Calculated properties

compound & space group & case & method & result \\
\hline
Al1 Si2 Zr2 & - & film with its surfaces parallel to the (100) planes, film thickness ~8 Å, plane indexed on the ordered lattice, In replacing the outermost Al atoms & DFT (r2SCAN) & workfunction 4.23 eV \\
In2Al2AsSb3 & P1 & (010) surface, 11.0 Å film & optPBE-vdW & VBM depth below vacuum 4.91 eV \\